## Y3NiSb3 (P-3m1)
r²SCAN results
ΔE_f: -1.16 eV per atom